Relaxed structures from a DFT study of SiH2Cl2 adsorbed on Si-terminated CoSi2(111) precovered with 3.6 CO per nm²

They can include metastable forms and reference structures, such as a clean host or a free molecule. Learned potentials proposed many of the starting structures, and made any amorphous part.

A slab (C4Cl2Co36H2O4Si73), relaxed in rev-vdW-DF2 with the first 54 atoms held:
121
Lattice="11.3475 0 0 -5.6737 9.8272 0 0 0 30" pbc="T T F"
Si 0 2.184 6
Si 3.783 2.184 6
Si 7.565 2.184 6
Si -1.891 5.46 6
Si 1.891 5.46 6
Si 5.674 5.46 6
Si -3.782 8.735 6
Si 0 8.735 6
Si 3.783 8.735 6
Co 1.891 1.092 6.772
Co 5.674 1.092 6.772
Co 9.456 1.092 6.772
Co 0 4.368 6.772
Co 3.783 4.368 6.772
Co 7.565 4.368 6.772
Co -1.891 7.643 6.772
Co 1.891 7.643 6.772
Co 5.674 7.643 6.772
Si 0 0 7.544
Si 3.783 0 7.544
Si 7.565 0 7.544
Si -1.891 3.276 7.544
Si 1.891 3.276 7.544
Si 5.674 3.276 7.544
Si -3.783 6.552 7.544
Si 0 6.552 7.544
Si 3.783 6.552 7.544
Si 1.891 1.092 9.088
Si 5.674 1.092 9.088
Si 9.456 1.092 9.088
Si 0 4.368 9.088
Si 3.783 4.368 9.088
Si 7.565 4.368 9.088
Si -1.891 7.643 9.088
Si 1.891 7.643 9.088
Si 5.674 7.643 9.088
Co 0 0 9.861
Co 3.783 0 9.861
Co 7.565 0 9.861
Co -1.891 3.276 9.861
Co 1.891 3.276 9.861
Co 5.674 3.276 9.861
Co -3.783 6.552 9.861
Co 0 6.552 9.861
Co 3.783 6.552 9.861
Si 0 2.184 10.633
Si 3.783 2.184 10.633
Si 7.565 2.184 10.633
Si -1.891 5.46 10.633
Si 1.891 5.46 10.633
Si 5.674 5.46 10.633
Si -3.782 8.735 10.633
Si 0 8.735 10.633
Si 3.783 8.735 10.633
Si -0.007 0.03 12.162
Si 1.897 3.268 12.161
Si 5.646 3.292 12.177
Si 9.443 3.262 12.177
Si 3.757 6.548 12.168
Si -3.776 6.567 12.176
Si -0.013 6.575 12.168
Si -1.925 9.824 12.162
Si 1.895 9.825 12.167
Co 7.533 2.178 12.949
Co -1.883 5.453 12.947
Co 1.861 5.453 12.946
Co 5.663 5.489 12.947
Co 3.792 8.733 12.944
Co -0.014 8.763 12.946
Co 0.01 2.202 13
Co 3.77 2.164 12.997
Co -3.816 8.755 12.999
Si 5.659 1.096 13.722
Si 9.441 1.098 13.69
Si -0.012 4.378 13.722
Si 3.769 4.378 13.688
Si 7.552 4.375 13.684
Si -1.903 7.648 13.69
Si 1.878 7.651 13.677
Si 5.656 7.653 13.723
Si 1.877 1.1 13.753
Si 7.492 2.171 15.229
Si -1.869 5.445 15.229
Si 1.823 5.475 15.221
Si 5.653 5.528 15.23
Si 3.779 8.709 15.217
Si -0.001 8.784 15.221
Si -0.009 2.234 15.281
Si 3.784 2.165 15.281
Si -3.842 8.742 15.282
Co 9.425 1.104 16.002
Co 3.762 4.386 15.995
Co 7.541 4.381 15.996
Co -1.913 7.651 16
Co 1.868 7.656 15.998
Co 1.866 1.106 16.385
Co 5.647 1.109 16.365
Co -0.027 4.376 16.369
Co 5.653 7.658 16.366
Si 11.224 0.06 16.637
Si 9.327 3.238 16.638
Si 1.96 3.357 16.645
Si 5.656 3.404 16.641
Si 3.671 6.517 16.648
Si -1.901 9.729 16.648
Si 1.95 9.784 16.648
Si -3.712 6.5 16.65
Si -0.017 6.661 16.654
C 1.871 1.109 18.132
C 5.704 1.201 18.105
C -0.128 4.294 18.11
C 5.713 7.655 18.108
O 1.873 1.111 19.295
O 5.739 1.258 19.267
O -0.187 4.22 19.268
O 5.751 7.675 19.27
H 2.532 8.784 19.508
Cl 2.795 5.935 19.944
Cl -0.094 7.653 19.974
Si 1.923 7.75 20.383
H 2.093 8.015 21.83

A slab (C4Cl2Co36H2O4Si73), relaxed in rev-vdW-DF2 with the first 54 atoms held:
121
Lattice="11.3475 0 0 -5.6737 9.8272 0 0 0 30" pbc="T T F"
Si 0 2.184 6
Si 3.783 2.184 6
Si 7.565 2.184 6
Si -1.891 5.46 6
Si 1.891 5.46 6
Si 5.674 5.46 6
Si -3.782 8.735 6
Si 0 8.735 6
Si 3.783 8.735 6
Co 1.891 1.092 6.772
Co 5.674 1.092 6.772
Co 9.456 1.092 6.772
Co 0 4.368 6.772
Co 3.783 4.368 6.772
Co 7.565 4.368 6.772
Co -1.891 7.643 6.772
Co 1.891 7.643 6.772
Co 5.674 7.643 6.772
Si 0 0 7.544
Si 3.783 0 7.544
Si 7.565 0 7.544
Si -1.891 3.276 7.544
Si 1.891 3.276 7.544
Si 5.674 3.276 7.544
Si -3.783 6.552 7.544
Si 0 6.552 7.544
Si 3.783 6.552 7.544
Si 1.891 1.092 9.088
Si 5.674 1.092 9.088
Si 9.456 1.092 9.088
Si 0 4.368 9.088
Si 3.783 4.368 9.088
Si 7.565 4.368 9.088
Si -1.891 7.643 9.088
Si 1.891 7.643 9.088
Si 5.674 7.643 9.088
Co 0 0 9.861
Co 3.783 0 9.861
Co 7.565 0 9.861
Co -1.891 3.276 9.861
Co 1.891 3.276 9.861
Co 5.674 3.276 9.861
Co -3.783 6.552 9.861
Co 0 6.552 9.861
Co 3.783 6.552 9.861
Si 0 2.184 10.633
Si 3.783 2.184 10.633
Si 7.565 2.184 10.633
Si -1.891 5.46 10.633
Si 1.891 5.46 10.633
Si 5.674 5.46 10.633
Si -3.782 8.735 10.633
Si 0 8.735 10.633
Si 3.783 8.735 10.633
Si -0.007 0.029 12.162
Si 1.897 3.268 12.161
Si 5.645 3.292 12.177
Si 9.443 3.262 12.177
Si 3.757 6.547 12.168
Si -3.776 6.566 12.176
Si -0.013 6.575 12.167
Si -1.926 9.826 12.162
Si 1.895 9.825 12.168
Co 7.532 2.178 12.948
Co -1.882 5.454 12.948
Co 1.862 5.453 12.947
Co 5.662 5.488 12.948
Co 3.793 8.732 12.945
Co -0.015 8.764 12.944
Co 0.01 2.202 12.998
Co 3.77 2.166 12.999
Co -3.816 8.754 12.999
Si 5.659 1.096 13.722
Si 9.441 1.098 13.687
Si -0.01 4.376 13.722
Si 3.768 4.378 13.694
Si 7.552 4.375 13.684
Si -1.903 7.648 13.69
Si 1.878 7.651 13.676
Si 5.656 7.651 13.724
Si 1.877 1.1 13.753
Si 7.492 2.17 15.229
Si -1.864 5.443 15.229
Si 1.824 5.476 15.222
Si 5.652 5.523 15.23
Si 3.781 8.707 15.219
Si -0.001 8.784 15.216
Si -0.009 2.231 15.281
Si 3.782 2.168 15.283
Si -3.844 8.742 15.281
Co 9.425 1.103 15.994
Co 3.762 4.388 16.006
Co 7.542 4.379 15.995
Co -1.911 7.651 16.002
Co 1.867 7.659 15.994
Co 1.864 1.105 16.386
Co 5.644 1.108 16.365
Co -0.027 4.375 16.364
Co 5.657 7.653 16.368
Si 11.219 0.054 16.644
Si 9.331 3.234 16.64
Si 1.958 3.355 16.647
Si 5.659 3.4 16.647
Si -3.707 6.496 16.64
Si -1.907 9.73 16.639
Si 1.949 9.785 16.645
Si 3.671 6.523 16.654
Si -0.015 6.665 16.655
C 1.852 1.103 18.133
C 5.645 1.156 18.108
C -0.117 4.353 18.106
C 5.779 7.579 18.105
O 1.844 1.103 19.296
O 5.629 1.178 19.271
O -0.169 4.331 19.268
O 5.866 7.541 19.265
Cl 3.207 9.583 19.901
Cl 2.696 6.242 20.01
Si 2.91 7.957 21.134
H 1.651 8.17 21.884
H 4.102 7.806 21.999

A slab (C4Cl2Co36H2O4Si73), relaxed in rev-vdW-DF2 with the first 54 atoms held:
121
Lattice="11.3475 0 0 -5.6737 9.8272 0 0 0 30" pbc="T T F"
Si 0 2.184 6
Si 3.783 2.184 6
Si 7.565 2.184 6
Si -1.891 5.46 6
Si 1.891 5.46 6
Si 5.674 5.46 6
Si -3.782 8.735 6
Si 0 8.735 6
Si 3.783 8.735 6
Co 1.891 1.092 6.772
Co 5.674 1.092 6.772
Co 9.456 1.092 6.772
Co 0 4.368 6.772
Co 3.783 4.368 6.772
Co 7.565 4.368 6.772
Co -1.891 7.643 6.772
Co 1.891 7.643 6.772
Co 5.674 7.643 6.772
Si 0 0 7.544
Si 3.783 0 7.544
Si 7.565 0 7.544
Si -1.891 3.276 7.544
Si 1.891 3.276 7.544
Si 5.674 3.276 7.544
Si -3.783 6.552 7.544
Si 0 6.552 7.544
Si 3.783 6.552 7.544
Si 1.891 1.092 9.088
Si 5.674 1.092 9.088
Si 9.456 1.092 9.088
Si 0 4.368 9.088
Si 3.783 4.368 9.088
Si 7.565 4.368 9.088
Si -1.891 7.643 9.088
Si 1.891 7.643 9.088
Si 5.674 7.643 9.088
Co 0 0 9.861
Co 3.783 0 9.861
Co 7.565 0 9.861
Co -1.891 3.276 9.861
Co 1.891 3.276 9.861
Co 5.674 3.276 9.861
Co -3.783 6.552 9.861
Co 0 6.552 9.861
Co 3.783 6.552 9.861
Si 0 2.184 10.633
Si 3.783 2.184 10.633
Si 7.565 2.184 10.633
Si -1.891 5.46 10.633
Si 1.891 5.46 10.633
Si 5.674 5.46 10.633
Si -3.782 8.735 10.633
Si 0 8.735 10.633
Si 3.783 8.735 10.633
Si 11.334 0.009 12.15
Si 7.567 0.021 12.178
Si 1.895 3.272 12.167
Si 5.649 3.29 12.173
Si 9.439 3.263 12.178
Si 3.787 6.55 12.168
Si -3.793 6.573 12.161
Si -0.028 6.567 12.183
Si -1.916 9.826 12.161
Co 0.006 2.178 12.95
Co -1.924 5.453 12.948
Co 1.882 5.464 12.908
Co 3.792 8.734 12.947
Co -0.012 8.767 12.948
Co 3.772 2.166 12.997
Co 7.531 2.203 13.002
Co 5.683 5.478 12.997
Co -3.817 8.755 12.993
Si 1.874 1.101 13.725
Si 5.657 1.099 13.749
Si 9.448 1.098 13.696
Si -0.013 4.375 13.677
Si 3.766 4.377 13.689
Si 7.551 4.379 13.748
Si -1.905 7.651 13.683
Si 1.88 7.651 13.672
Si 5.658 7.654 13.723
Si 0.027 2.2 15.223
Si -1.911 5.444 15.231
Si 1.846 5.485 15.169
Si 3.785 8.707 15.22
Si 0.003 8.758 15.231
Si 3.728 2.166 15.281
Si 7.531 2.204 15.294
Si 5.661 5.515 15.28
Si -3.85 8.774 15.268
Co 9.437 1.104 16.009
Co -0.025 4.381 16.004
Co 3.757 4.381 15.997
Co -1.916 7.656 15.986
Co 1.871 7.658 15.994
Co 1.874 1.105 16.378
Co 5.652 1.107 16.371
Co 7.539 4.379 16.366
Co 5.651 7.653 16.382
Si 5.559 3.342 16.624
Si -3.709 6.613 16.638
Si -0.01 6.56 16.636
Si -1.905 9.731 16.638
Si 1.963 9.776 16.649
Si 11.236 0.067 16.652
Si -1.813 3.24 16.656
Si 1.859 3.414 16.673
Si 3.648 6.51 16.663
C 5.723 1.122 18.115
C 1.908 1.153 18.122
C 7.561 4.347 18.113
C 5.625 7.632 18.126
O 5.766 1.141 19.277
O 1.93 1.172 19.284
O 7.564 4.333 19.275
O 5.617 7.63 19.289
H 2.383 8.566 19.581
Cl 2.625 5.703 19.933
Cl -0.257 7.426 19.927
Si 1.748 7.507 20.403
H 1.869 7.725 21.862
